r²SCAN+rVV10 run on isolated Cu adatom on Cu(100) with 0.25 ML of Ge substituted into the surface layer (remark: the added element's arrangement is assumed) finished: adatom–Ge bond length (shortest) at the most stable site = 2.35 Å, height above the topmost atom of the clean surface at the most stable adsorption site = 1.41 Å, net atomic charge from Bader analysis at the most stable site = 0.00 e, adatom spin moment magnitude (Hirshfeld) at the preferred adsorption site = 0.00 μB